Computed values

amorphous In-Ga-Zn-O (In:Ga:Zn = 2:1:1), O atom (bonded to 3 Ga; 3.17 Å from the defect) at an O vacancy holding one H (charge -1; as H on metal; the missing O was bonded to 2 Ga and 1 Zn; nearest metals Ga at 1.7 Å, Ga at 1.9 Å, Zn at 2.4 Å, Ga at 2.6 Å and Ga at 3.7 Å); DFT (r2SCAN) (remark: such values missed their lab check; a learned potential made the glass; the structure isn't a minimum in HSE06; metals trap two of the electrons, and in HSE06 such forms are almost never as stable as charge +1); ¹⁷O C_Q: 5.78 MHz; EFG tensor asymmetry: 0.48
InGaZnO<sub>4</sub> in the amorphous state, O atom (bonded to 2 In, 1 Ga and 1 Zn; to 1 In, 1 Ga and 1 Zn without the defect; 2.93 Å from the defect) at an O vacancy (charge 0; the missing O was bonded to 1 Ga and 2 Zn; nearest metals Ga at 1.5 Å, Zn at 1.5 Å, Zn at 2.2 Å, Ga at 3.2 Å and Ga at 3.6 Å); HSE06 on r2SCAN geometries (remark: such values missed their lab check; a learned potential made the glass); ¹⁷O C_Q: 2.34 MHz
amorphous In-Ga-Zn-O (In:Ga:Zn = 3:1:2), O atom (bonded to 2 In and 2 Zn; to 1 In and 3 Zn without the defect; 3.42 Å from the defect) at interstitial H (charge +1; as a hydroxyl; nearest metals Zn at 2.5 Å, Ga at 2.5 Å, In at 2.6 Å, In at 2.8 Å and In at 2.9 Å); DFT (r2SCAN) (remark: such values missed their lab check; a learned potential made the glass; the sign means little, as η is near 1); ¹⁷O C_Q: 1.74 MHz; EFG tensor asymmetry: 0.97
amorphous In-Ga-Zn-O (In:Ga:Zn = 2:1:3), O atom (bonded to 1 In, 1 Ga and 1 Zn; 3.39 Å from the defect) at interstitial H (charge -1; as H on metal; nearest metals Zn at 1.6 Å, Zn at 1.7 Å, In at 2.9 Å, In at 3.1 Å and Zn at 3.3 Å); HSE06 on r2SCAN geometries (remark: such values missed their lab check; a learned potential made the glass; usually not the lowest form at this charge); ¹⁷O C_Q: 3.97 MHz
amorphous In-Ga-Zn-O (In:Ga:Zn = 5:1:3), O atom (bonded to 2 In and 1 Ga; 3.79 Å from the defect) at an O vacancy holding one H (charge +1; as H on metal; the missing O was bonded to 3 In and 1 Zn; nearest metals Zn at 1.6 Å, In at 2.1 Å, In at 2.6 Å, Zn at 3.0 Å and In at 3.0 Å); LAK on r2SCAN geometries (remark: such values missed their lab check; a learned potential made the glass); ¹⁷O C_Q: 3.39 MHz
amorphous In-Ga-Zn-O (In:Ga:Zn = 1:1:2), O atom (bonded to 1 In, 1 Ga and 1 Zn at 1.81 to 2.06 Å), defect-free, melt-quenched sample 1; r2SCAN with semicore states (remark: such values missed their lab check; a learned potential made the glass; the sign means little, as η is near 1); ¹⁷O C_Q: -4.79 MHz
amorphous In-Ga-Zn-O (In:Ga:Zn = 1:2:1), O atom (bonded to 1 In, 1 Ga and 1 Zn; to 1 In, 2 Ga and 1 Zn without the defect; 2.72 Å from the defect) at an O vacancy (charge +2; the missing O was bonded to 1 In and 2 Ga; nearest metals Ga at 2.0 Å, In at 2.4 Å, Ga at 2.6 Å, Zn at 2.6 Å and In at 3.2 Å); HSE06 on r2SCAN geometries (remark: such values missed their lab check; a learned potential made the glass; includes a lasting rearrangement of the glass); ¹⁷O C_Q: 5.47 MHz
amorphous In-Ga-Zn-O (In:Ga:Zn = 4:2:3), O atom (bonded to 3 In and 1 Ga; to 3 In without the defect; 3.32 Å from the defect) at an O vacancy (charge +2; the missing O was bonded to 2 In, 1 Ga and 1 Zn; nearest metals Zn at 1.8 Å, Ga at 2.5 Å, In at 2.6 Å, In at 2.7 Å and Zn at 3.5 Å); HSE06 on r2SCAN geometries (remark: such values missed their lab check; a learned potential made the glass; the structure isn't a minimum in HSE06); ¹⁷O C_Q: 1.46 MHz